Relaxed structures from a DFT study of interstitial Li at the Si core of the 30° Shockley partial in SiC (F-43m)

They can include metastable forms and reference structures, such as a clean host or a free molecule. Learned potentials proposed many of the starting structures, and made any amorphous part.

The defect in the dipole's cell (C288LiSi288, charge +3), relaxed in r2SCAN:
577
Lattice="16.4965 -15.1155 0.7512 15.6266 15.1155 -0.6638 0 0 12.3218" pbc="T T T"
C 9.607 7.225 -0.272
Si 20.335 5.357 -0.16
C 20.321 7.228 -0.169
Si 11.405 7.84 -0.19
Si 22.09 7.866 -0.224
C 11.422 9.744 -0.172
Si 13.27 2.823 -0.087
Si 18.611 2.836 -0.068
C 13.222 4.71 -0.14
C 18.574 4.715 -0.117
Si 15.001 5.337 -0.118
C 14.985 7.224 -0.132
Si 16.765 7.851 -0.127
C 16.769 9.737 -0.106
Si 13.223 10.362 -0.112
Si 18.548 10.364 -0.124
C 18.566 12.248 -0.075
Si 11.667 0.299 0.044
Si 16.939 0.314 0.045
C 16.857 2.198 -0.045
C 13.264 12.262 -0.044
Si 15.073 12.896 -0.025
C 9.974 -0.363 0.116
C 15.182 -0.318 0.058
C 13.504 -2.833 0.168
Si 9.988 -2.25 0.229
Si 20.632 -2.198 0.199
C 22.521 -5.333 0.32
C 24.334 -2.751 0.336
Si 8.252 -4.811 0.366
Si 24.315 -4.707 0.386
C 8.273 -2.993 0.36
C 6.463 -5.391 0.454
Si 4.706 -2.233 0.545
Si 26.219 -2.287 0.683
C 4.732 -0.338 0.656
Si 3.047 0.319 0.74
C 31.674 -0.322 0.837
C 26.31 -0.311 0.873
Si 29.934 0.325 0.881
C 3.234 2.209 0.91
Si 5.059 2.817 0.973
Si 26.563 2.93 1.123
C 5.097 4.711 1.058
C 26.552 4.778 1.163
Si 6.903 5.309 1.191
Si 8.706 7.855 1.242
C 7.366 -0.501 1.258
Si 24.788 0.56 1.35
C 8.784 2.143 1.318
C 24.786 2.338 1.279
C 10.524 4.699 1.33
Si 22.992 5.396 1.294
C 22.986 7.254 1.3
Si 10.565 2.805 1.386
Si 21.257 2.864 1.416
C 15.903 4.711 1.431
C 21.237 4.734 1.373
Si 12.312 5.328 1.383
Si 17.672 5.343 1.421
C 12.303 7.223 1.365
C 17.656 7.224 1.409
Si 14.092 7.847 1.405
Si 19.429 7.855 1.381
C 14.104 9.741 1.428
C 19.429 9.732 1.398
Si 15.894 10.367 1.444
C 14.181 2.195 1.477
C 19.52 2.206 1.478
Si 15.947 2.827 1.48
C 15.931 12.259 1.503
Si 17.722 12.894 1.493
C 12.527 -0.325 1.622
C 17.862 -0.316 1.599
C 23.217 -0.278 1.62
Si 9 0.267 1.572
Si 14.279 0.31 1.588
Si 19.608 0.327 1.578
C 14.4 -12.899 1.684
Si 16.194 -12.267 1.665
C 16.232 -10.379 1.727
Si 18.022 -9.753 1.741
Si 16.222 -4.717 1.741
C 16.179 -2.831 1.693
Si 12.61 -2.208 1.708
Si 17.943 -2.203 1.694
Si 12.704 -9.72 1.774
C 18.034 -7.862 1.765
C 12.694 -7.849 1.795
Si 14.47 -7.224 1.764
Si 19.822 -7.241 1.803
C 14.449 -5.343 1.753
C 19.817 -5.342 1.785
Si 10.888 -4.729 1.815
Si 21.602 -4.72 1.836
C 10.856 -2.851 1.781
C 21.582 -2.811 1.774
Si 7.358 -2.302 1.84
Si 23.364 -2.187 1.827
C 23.414 -7.89 1.921
Si 9.136 -7.238 1.896
C 9.125 -5.377 1.909
C 25.218 -5.334 1.966
Si 5.574 -4.76 2.008
C 5.588 -2.891 2.035
Si 27.031 -4.764 2.117
Si 5.796 0.273 2.112
C 27.08 -2.852 2.211
Si 28.899 -2.225 2.259
C 2.184 -0.326 2.273
Si 0.444 0.317 2.319
C 28.995 -0.322 2.395
Si 27.294 0.369 2.476
C 5.987 2.152 2.504
C 27.382 2.241 2.637
Si 25.667 5.399 2.729
Si 7.816 2.739 2.781
Si 23.865 2.948 2.839
C 7.812 4.66 2.768
C 23.887 4.784 2.821
Si 9.606 5.31 2.843
C 9.607 7.224 2.809
C 13.219 4.705 2.941
Si 20.333 5.36 2.92
C 14.986 7.223 2.948
C 20.322 7.234 2.91
Si 11.404 7.84 2.894
Si 22.091 7.876 2.852
C 11.421 9.744 2.914
C 11.483 2.182 2.969
C 16.856 2.198 3.032
C 22.157 2.237 2.961
Si 13.264 2.817 2.995
Si 18.609 2.838 3.01
C 18.573 4.717 2.961
Si 15 5.335 2.963
Si 16.767 7.852 2.953
C 16.776 9.741 2.974
Si 13.221 10.363 2.97
Si 18.558 10.369 2.956
C 13.259 12.263 3.04
C 18.598 12.259 3.004
C 15.196 -0.32 3.133
C 20.518 -0.309 3.147
Si 11.584 0.301 3.136
Si 16.943 0.314 3.119
Si 22.226 0.375 3.098
Si 15.063 12.895 3.058
C 17.056 -12.904 3.196
Si 18.859 -12.275 3.209
Si 13.549 -12.248 3.244
C 13.513 -2.839 3.247
Si 15.271 -2.205 3.22
C 9.791 -0.343 3.216
C 13.569 -10.369 3.299
C 18.904 -10.384 3.282
Si 20.702 -9.769 3.339
Si 15.355 -9.741 3.278
C 15.356 -7.857 3.3
Si 11.805 -7.227 3.348
Si 17.139 -7.232 3.302
C 11.786 -5.355 3.34
C 17.124 -5.344 3.29
Si 13.553 -4.719 3.294
Si 18.903 -4.722 3.309
C 18.864 -2.83 3.256
Si 9.944 -2.218 3.314
Si 20.634 -2.201 3.278
C 10.032 -7.864 3.408
C 20.72 -7.868 3.357
Si 22.513 -7.254 3.435
C 22.519 -5.337 3.403
C 24.321 -2.771 3.428
C 6.455 -5.372 3.533
Si 8.217 -4.73 3.452
Si 24.31 -4.711 3.476
C 8.179 -2.817 3.451
Si 4.768 -2.242 3.621
Si 26.146 -2.216 3.719
C 4.943 -0.349 3.712
Si 3.146 0.303 3.803
C 26.29 -0.298 3.938
C 31.64 -0.323 3.917
Si 29.906 0.328 3.968
C 3.258 2.197 3.984
Si 5.074 2.806 4.046
C 5.103 4.706 4.131
Si 26.549 2.92 4.213
C 26.546 4.771 4.248
Si 6.905 5.309 4.268
Si 8.707 7.856 4.324
Si 24.745 0.527 4.365
C 8.751 2.125 4.417
C 24.771 2.32 4.356
C 10.517 4.689 4.413
Si 22.984 5.404 4.376
C 12.302 7.219 4.445
C 22.982 7.259 4.372
Si 10.551 2.791 4.474
Si 21.243 2.866 4.504
C 15.903 4.71 4.511
C 21.231 4.736 4.452
Si 12.31 5.323 4.465
Si 17.672 5.342 4.502
C 17.656 7.223 4.489
Si 14.092 7.845 4.485
Si 19.428 7.854 4.462
C 14.105 9.74 4.507
C 19.427 9.73 4.482
Si 15.895 10.367 4.523
Si 14.283 0.309 4.649
C 14.183 2.194 4.555
C 19.507 2.206 4.557
Si 15.948 2.826 4.559
C 15.933 12.259 4.577
Si 17.724 12.895 4.564
Si 16.187 -12.265 4.747
C 12.534 -0.328 4.67
C 17.842 -0.319 4.676
C 23.18 -0.286 4.684
Si 19.581 0.325 4.661
C 14.391 -12.898 4.766
C 16.228 -10.379 4.809
Si 18.019 -9.751 4.822
C 18.031 -7.861 4.846
Si 14.468 -7.226 4.846
C 14.447 -5.345 4.836
Si 16.219 -4.719 4.823
C 10.856 -2.857 4.836
C 16.174 -2.834 4.774
Si 12.609 -2.211 4.775
Si 17.937 -2.205 4.773
Si 8.929 0.26 4.824
Si 12.699 -9.724 4.858
C 12.691 -7.852 4.878
Si 19.819 -7.242 4.884
C 19.814 -5.345 4.866
Si 10.889 -4.733 4.882
Si 21.597 -4.722 4.917
C 21.571 -2.816 4.857
Si 23.351 -2.186 4.906
C 23.415 -7.891 5
Si 9.135 -7.241 4.956
C 9.125 -5.381 4.953
C 25.217 -5.338 5.048
Si 5.571 -4.765 5.1
C 5.576 -2.9 5.148
Si 7.336 -2.295 5.101
Si 27.02 -4.738 5.19
C 27.048 -2.82 5.261
Si 28.874 -2.218 5.335
C 2.193 -0.324 5.315
Si 0.446 0.318 5.373
Si 5.72 0.29 5.365
C 28.972 -0.315 5.48
Si 27.256 0.373 5.596
C 5.955 2.176 5.602
C 7.34 -0.49 5.682
C 27.371 2.243 5.724
C 7.807 4.668 5.849
Si 25.656 5.404 5.812
Si 7.797 2.753 5.872
Si 23.856 2.946 5.919
C 23.875 4.792 5.89
Si 9.604 5.312 5.924
C 9.607 7.224 5.889
Si 22.088 7.868 5.932
C 11.5 2.184 6.048
C 22.145 2.23 6.033
C 13.223 4.708 6.021
C 18.571 4.715 6.044
Si 15.002 5.336 6.043
Si 20.331 5.358 6.002
C 14.986 7.223 6.029
C 20.32 7.229 5.991
Si 11.403 7.845 5.969
Si 16.766 7.851 6.034
C 11.42 9.751 5.984
Si 13.22 10.366 6.046
Si 18.548 10.363 6.036
C 16.853 2.196 6.115
Si 13.271 2.822 6.074
Si 18.606 2.836 6.093
C 16.77 9.737 6.055
C 18.567 12.247 6.086
C 13.26 12.265 6.109
Si 15.068 12.896 6.133
C 15.177 -0.32 6.217
C 20.485 -0.309 6.209
Si 11.668 0.299 6.205
Si 16.932 0.312 6.202
Si 22.203 0.354 6.165
C 17.058 -12.905 6.269
Si 13.538 -12.25 6.328
Si 18.862 -12.277 6.284
C 13.502 -2.835 6.328
C 18.854 -2.834 6.335
Si 15.263 -2.205 6.3
C 9.975 -0.363 6.277
C 13.566 -10.371 6.381
C 18.905 -10.386 6.357
Si 20.704 -9.773 6.415
Si 15.351 -9.743 6.359
C 15.355 -7.86 6.381
C 20.72 -7.873 6.436
Si 11.799 -7.223 6.429
Si 17.136 -7.235 6.383
C 11.777 -5.348 6.422
C 17.121 -5.348 6.37
Si 13.547 -4.717 6.375
Si 18.898 -4.724 6.388
Si 9.989 -2.25 6.39
Si 20.618 -2.198 6.352
C 10.022 -7.849 6.488
Si 22.513 -7.255 6.514
C 22.517 -5.34 6.484
Si 8.252 -4.811 6.526
C 8.273 -2.993 6.52
C 24.316 -2.771 6.503
C 6.462 -5.389 6.612
Si 24.31 -4.706 6.554
Si 4.706 -2.234 6.706
Si 26.14 -2.188 6.796
C 4.732 -0.338 6.816
Si 3.047 0.318 6.899
C 31.664 -0.321 6.989
Si 29.919 0.326 7.042
C 26.281 -0.281 7.072
C 3.234 2.209 7.071
Si 5.059 2.816 7.134
C 5.097 4.71 7.219
Si 26.521 2.918 7.295
C 26.543 4.775 7.327
C 7.366 -0.502 7.419
C 24.744 2.367 7.412
Si 6.903 5.309 7.352
Si 8.707 7.855 7.403
C 8.785 2.143 7.479
Si 10.565 2.805 7.547
C 10.525 4.699 7.491
C 21.233 4.735 7.534
Si 12.313 5.329 7.543
Si 22.984 5.41 7.452
C 12.303 7.224 7.523
C 22.982 7.264 7.456
Si 19.429 7.855 7.543
C 14.182 2.194 7.639
C 19.512 2.206 7.641
Si 15.948 2.826 7.643
Si 21.252 2.861 7.58
C 15.904 4.71 7.593
Si 17.673 5.343 7.584
C 17.657 7.224 7.57
Si 14.092 7.848 7.564
C 14.103 9.743 7.586
C 19.429 9.732 7.56
Si 15.893 10.368 7.604
C 23.083 -0.311 7.681
Si 9 0.267 7.732
Si 19.583 0.324 7.735
Si 24.712 0.547 7.698
C 15.93 12.26 7.661
Si 17.721 12.894 7.652
C 14.393 -12.9 7.844
Si 16.189 -12.269 7.826
C 12.528 -0.325 7.784
C 17.843 -0.32 7.76
Si 14.281 0.31 7.75
C 16.228 -10.382 7.888
Si 18.019 -9.756 7.902
Si 12.695 -9.725 7.937
C 18.03 -7.865 7.926
Si 14.467 -7.227 7.925
C 19.809 -5.35 7.946
C 14.446 -5.346 7.914
Si 16.217 -4.72 7.901
C 10.856 -2.851 7.942
C 16.171 -2.835 7.853
C 21.552 -2.827 7.933
Si 12.61 -2.208 7.869
Si 17.933 -2.206 7.851
Si 23.322 -2.174 7.948
C 12.69 -7.852 7.956
Si 19.818 -7.246 7.963
Si 10.888 -4.729 7.976
Si 21.591 -4.726 7.994
Si 7.358 -2.302 8.001
C 23.414 -7.892 8.082
Si 9.135 -7.236 8.057
C 9.125 -5.375 8.069
C 25.219 -5.34 8.125
Si 5.575 -4.76 8.169
C 5.588 -2.892 8.196
Si 27.025 -4.744 8.263
C 27.064 -2.835 8.326
Si 5.796 0.272 8.273
Si 28.89 -2.22 8.409
C 2.183 -0.326 8.43
Si 0.442 0.317 8.476
C 29.012 -0.321 8.56
Si 27.294 0.335 8.643
C 5.987 2.151 8.665
C 27.37 2.228 8.799
Si 7.816 2.739 8.942
C 7.812 4.66 8.929
Si 25.663 5.406 8.89
Si 23.876 2.986 8.981
C 23.875 4.819 8.976
Si 9.606 5.31 9.004
C 9.608 7.223 8.97
Si 11.404 7.843 9.049
Si 22.092 7.876 9.015
C 11.483 2.182 9.13
C 22.166 2.23 9.116
C 13.219 4.706 9.102
C 18.575 4.717 9.125
Si 15 5.335 9.124
Si 20.336 5.36 9.082
C 14.986 7.224 9.109
C 20.324 7.234 9.073
Si 16.767 7.853 9.114
C 11.42 9.747 9.064
C 16.775 9.741 9.134
Si 13.22 10.364 9.127
Si 18.558 10.369 9.117
Si 22.211 0.344 9.219
C 16.859 2.198 9.197
Si 13.264 2.817 9.157
Si 18.612 2.837 9.175
C 13.258 12.263 9.193
C 18.597 12.259 9.164
Si 15.064 12.896 9.215
C 15.197 -0.32 9.299
C 20.494 -0.312 9.305
Si 11.585 0.301 9.297
Si 16.945 0.314 9.286
C 17.055 -12.904 9.354
Si 13.534 -12.255 9.404
Si 18.858 -12.276 9.369
C 18.903 -10.385 9.442
Si 15.351 -9.744 9.438
C 13.513 -2.838 9.409
C 18.848 -2.835 9.415
Si 15.271 -2.205 9.383
Si 20.607 -2.202 9.423
C 9.791 -0.343 9.378
C 13.565 -10.373 9.459
Si 20.702 -9.77 9.499
C 15.354 -7.86 9.461
C 20.719 -7.87 9.517
Si 11.805 -7.224 9.509
Si 17.136 -7.235 9.463
C 11.787 -5.353 9.501
C 17.119 -5.348 9.451
Si 13.554 -4.719 9.455
Si 18.896 -4.726 9.467
Si 9.944 -2.217 9.475
C 10.033 -7.857 9.569
Si 22.513 -7.255 9.593
C 22.518 -5.338 9.562
Si 8.217 -4.729 9.613
Si 24.313 -4.709 9.625
C 8.179 -2.816 9.613
C 24.323 -2.765 9.567
C 6.455 -5.371 9.695
Si 4.767 -2.242 9.782
Si 26.183 -2.223 9.852
C 4.942 -0.35 9.873
Si 3.145 0.303 9.962
Si 24.763 0.609 10.031
C 31.653 -0.323 10.077
Si 29.921 0.325 10.124
C 3.257 2.197 10.145
C 26.379 -0.314 10.19
Si 5.073 2.806 10.207
C 5.103 4.706 10.292
Si 26.547 2.93 10.37
C 26.554 4.784 10.407
Si 6.905 5.308 10.429
C 24.782 2.375 10.498
Si 22.989 5.405 10.538
C 22.984 7.261 10.541
Si 8.707 7.855 10.482
C 8.75 2.125 10.578
Si 10.551 2.791 10.635
C 10.517 4.69 10.574
C 21.237 4.735 10.615
Si 12.309 5.324 10.624
C 12.301 7.22 10.604
Si 14.091 7.846 10.645
Si 19.428 7.854 10.624
C 19.427 9.73 10.644
C 14.184 2.195 10.717
C 19.52 2.206 10.724
Si 15.949 2.827 10.722
Si 21.261 2.863 10.655
C 15.904 4.711 10.672
Si 17.673 5.343 10.663
C 17.656 7.224 10.651
C 14.103 9.741 10.667
Si 15.894 10.367 10.683
C 15.931 12.26 10.738
Si 17.724 12.896 10.725
C 12.535 -0.327 10.832
C 17.855 -0.317 10.85
C 23.235 -0.278 10.795
Si 14.284 0.31 10.813
Si 19.598 0.326 10.824
C 14.393 -12.899 10.923
Si 16.187 -12.266 10.906
C 16.176 -2.832 10.938
Si 12.61 -2.21 10.937
Si 17.939 -2.204 10.937
C 16.228 -10.379 10.968
Si 18.018 -9.752 10.982
Si 12.702 -9.719 11.016
C 18.03 -7.862 11.006
C 12.694 -7.847 11.039
Si 14.47 -7.224 11.007
Si 19.818 -7.244 11.044
C 14.448 -5.343 10.997
C 19.81 -5.348 11.026
Si 10.89 -4.731 11.043
Si 16.22 -4.718 10.984
C 10.857 -2.855 10.997
C 21.541 -2.827 11.006
Si 23.287 -2.211 10.993
Si 8.929 0.26 10.984
Si 9.137 -7.238 11.118
C 9.126 -5.378 11.115
Si 21.592 -4.733 11.072
C 23.415 -7.891 11.16
C 25.219 -5.336 11.204
Si 5.572 -4.765 11.262
Si 27.028 -4.755 11.347
C 5.575 -2.901 11.309
Si 7.336 -2.295 11.263
C 27.067 -2.845 11.425
Si 28.895 -2.219 11.496
C 2.196 -0.324 11.478
Si 0.451 0.317 11.535
Si 5.719 0.289 11.526
Li 25.019 -0.889 11.714
C 29.018 -0.319 11.654
Si 27.313 0.366 11.709
C 7.339 -0.49 11.842
C 5.954 2.176 11.763
C 27.384 2.24 11.879
Si 7.797 2.753 12.033
Si 23.891 2.935 12.048
C 7.806 4.668 12.01
Si 25.665 5.409 11.968
C 23.89 4.783 12.062
Si 9.604 5.312 12.085
C 11.5 2.184 12.208
C 22.175 2.239 12.198
Si 22.27 0.38 12.291
C 17.059 -12.904 12.429
Si 18.863 -12.276 12.444
C 20.547 -0.307 12.386
Si 13.547 -12.249 12.485
C 13.571 -10.369 12.54
C 18.906 -10.385 12.517
Si 15.355 -9.741 12.519
C 15.358 -7.857 12.542
Si 17.139 -7.232 12.544
C 17.125 -5.344 12.532
Si 13.549 -4.715 12.536
C 18.866 -2.828 12.499
Si 15.266 -2.203 12.463
Si 20.705 -9.772 12.576
C 20.722 -7.87 12.596
Si 11.802 -7.22 12.589
C 11.779 -5.346 12.583
Si 18.903 -4.721 12.55
C 10.025 -7.845 12.65
Si 22.515 -7.255 12.674
